DFT results

Within SG4, YHfFe2CGe2 [Cm] (at 7.5 GPa) is found to have a volume of 14 Å3/atom.